Calculated properties

Compound; Space group; Theory; Cell volume per atom [Å³ per atom]
ordered Sn0.75Ge0.25O2; Pmmm; MS1; 11.6
CuHg2InSe4 (copper mercury indium selenide); I-4; BEEF-vdW; 28.9
NaAgZnSnS4; I-4; B3LYP; 25.1
Ge3P4; P63/m; GGA-PBEsol; 23.0